Simulation summary

DFT (r2SCAN) predicts that Hf-site In near the a-HfO2/a-InGaZn4O7 interface (5-coordinated site (all O) in amorphous HfO2, 0.7 Å away from interface 1) (remark: one site in one model; a metastable level in HSE06; involves a charge at which the stack's own anions bond to each other; the same calculation in HSE06 missed its lab check) has a thermodynamic transition level ε(+1/0) relative to the valence band maximum of amorphous InGaZn4O7 of 0.53 eV.
HISS gives Al-site Zn near the a-Al2O3/a-InGaZn4O7 interface (5-coordinated site (all O) in amorphous Al2O3, 1.9 Å away from interface 2) (remark: one site in one model; a metastable level in HSE06; involves a charge at which the stack's own anions bond to each other; not converged with the cell's size; the same calculation in HSE06 missed its lab check) a thermodynamic transition level ε(+1/0) relative to the valence band maximum of amorphous InGaZn4O7 of 2.06 eV.